Simulation summary

Calculations on the reaction Al-O + H2 → Al-H + H-O of one molecule with one Al-O bond in amorphous phase of Al<sub>2</sub>O<sub>3</sub> (breaking one 1.72 Å bond, chosen for its low saddle-point energy, between an attacked Al with 4 O ligands and a leaving O linking 3 Al at 127° and 148° to the bond) with PBE0-D3(BJ) on r2SCAN+rVV10 geometries (remark: barely checked against measurements; a learned potential made the glass; other bonds change too; probably about 0.2 eV too low, to judge by coupled cluster on molecules; the search is unsure in glasses with a metal; the attacked bond doesn't fully break; includes a lasting rearrangement of the glass; a higher saddle may lie on the way) yield a transition-state energy (relative to the free gas and the empty glass) of 0.91 eV.

With ωB97M-V//r2SCAN+rVV10, we obtain for the reaction O-[C3H9Si]* + HfCl4 → O-HfCl3* + [C3H9Si]Cl at a full inhibitor layer of (dimethylamino)trimethylsilane (bound by SiMe3(NMe2) + H* → SiC3H9* + C2H7N; 2.5 per nm²), less one molecule per cell, on amorphous HfO<sub>2</sub> with 6.7 OH/nm² (1.19 nm² supercell) (remark: not checked against measurements; one patch of a glass that a learned potential made) a transition-state energy (relative to the separated reactants) of -0.30 eV, an activation barrier (from the adsorbed state) of 2.31 eV, a reaction energy (from the separated reactants to the adsorbed products) of -1.31 eV and a reaction energy (from the separated reactants to the separated products) of -0.58 eV.

With HSE06-D3(BJ)//r2SCAN+rVV10, we obtain for the reaction O-H* + Hf(NMe2)4 → O-Hf(NMe2)3* + HNMe2 (Hf(NMe2)4 = tetrakis(dimethylamido)hafnium) at a full inhibitor layer of butylphosphonic acid (bound by BuPO3H2 + OH* → PC4H10O3* + H2O; 3.4 per nm²), less one molecule per cell, on amorphous TiO<sub>2</sub> with 4.1 OH/nm² (1.46 nm² supercell) (remark: not checked against measurements; an unconfirmed saddle; one patch of a glass that a learned potential made; the reference layer relaxed to a lower form) a transition-state energy (relative to the separated reactants) of 0.21 eV, an activation barrier (from the adsorbed state) of 0.91 eV and a shift of the transition-state energy by the inhibitor (inhibited less uninhibited surface, each at its best site) of 2.54 eV.

Calculations on the reaction Ga-O + H2 → Ga-H + H-O of one molecule with one Ga-O bond in amorphous phase of InGaZnO<sub>4</sub> (attack on Ga in one GaO5 unit, breaking a representative 2.01 Å bond to O with 2 Ga and 2 Zn neighbors at 89°, 106° and 126° to that bond) with rev-vdW-DF2 on r2SCAN+rVV10 geometries (remark: barely checked against measurements; a learned potential made the glass; other bonds change too; probably about 0.2 eV too low, to judge by coupled cluster on molecules; the search is unsure in glasses with a metal; reducing the cations instead may be far more favourable) yield a transition-state energy (relative to the free gas and the empty glass) of 2.07 eV and an activation barrier (from the molecule's lowest state beside the bond) of 0.21 eV.

Calculations on the reaction O-H* + Ru(tmm)(CO)3 → O-Ru(CO)3(tmm·H)* (Ru(tmm)(CO)3 = tricarbonyl(trimethylenemethane)ruthenium) at a full inhibitor layer of butyl(dimethylamino)dimethylsilane (bound by SiMe2(nBu)(NMe2) + H* → SiC6H15* + C2H7N; 0.7 per nm²) on methylated amorphous SiO2 (a model of SiOCH), with 2.8 Si-CH3 and 1.4 OH per nm² (1.45 nm² cell) with optB88-vdW//r2SCAN+rVV10 (remark: not checked against measurements; a higher saddle may lie on the way; an unconfirmed saddle; one patch of a glass that a learned potential made; the slab may have a lower form) yield a transition-state energy (relative to the separated reactants) of 0.70 eV, an activation barrier (from the adsorbed state) of 1.53 eV and a shift of the transition-state energy by the inhibitor (inhibited less uninhibited surface, each at its best site) of 0.48 eV.

With r2SCAN+rVV10, we obtain for the reaction MoCl5 → MoCl4* + Cl* at a full inhibitor layer of butanethiol (bound by BuSH → C4H9* + S* + ½ H2; 2.7 per nm²), less one molecule per cell, on bare W(110) (1.48 nm² cell) (remark: not checked against measurements; an unconfirmed saddle) a transition-state energy (relative to the separated reactants) of -4.99 eV, an activation barrier (from the adsorbed state) of 0.68 eV and a shift of the transition-state energy by the inhibitor (inhibited less uninhibited surface, each at its best site) of 1.77 eV.

Calculations on the reaction [C2H6N]* + Ru(EtCp)(dmpd) → dmpd* + [C2H6N]Ru(EtCp) (Ru(EtCp)(dmpd) = (2,4-dimethylpentadienyl)(ethylcyclopentadienyl)ruthenium) at a full inhibitor layer of bis(dimethylamino)dimethylsilane (bound by SiMe2(NMe2)2 → SiC4H12N* + C2H6N*; 1.1 per nm²) on bare (100) face of TiN (1.78 nm² supercell) with rev-vdW-DF2//r2SCAN+rVV10 (remark: not checked against measurements; a higher saddle may lie on the way; a structure isn't fully relaxed; from a constrained structure, not a true saddle; the true top may be higher) yield a transition-state energy (relative to the separated reactants) of 3.34 eV.

Calculations on the reaction Ru(tmm)(CO)3 → Ru(tmm)(CO)2* + CO* (Ru(tmm)(CO)3 = tricarbonyl(trimethylenemethane)ruthenium) at a full inhibitor layer of 1,3-dimethylimidazol-2-ylidene (bound by IMe → C5H7N2* + ½ H2; 3.4 per nm²) on clean (111) facet of Cu (1.48 nm² supercell) with optB88-vdW//r2SCAN+rVV10 (remark: not checked against measurements; an unconfirmed saddle) yield a transition-state energy (relative to the separated reactants) of 1.07 eV, an activation barrier (from the adsorbed state) of 1.68 eV and a shift of the transition-state energy by the inhibitor (inhibited less uninhibited surface, each at its best site) of 1.11 eV.